{"formula": "Bi diffusion along the coincidence-site-lattice interface between Rh(111) and O-terminated α-quartz SiO2(0001)", "case": "13:4 coincidence cell, rotation angle 13.9°, SiO2 strained by -1.5% and -1.5%", "xc": "RPBE", "remark": "the same calculation in r2SCAN missed its lab check; an idealized interface", "energy of substitutional Bi above the most favourable Bi configuration there [eV]": 0.20, "energy of substitutional Bi paired with an Rh-site vacancy, relative to the lowest-energy Bi state there [eV]": 0.00}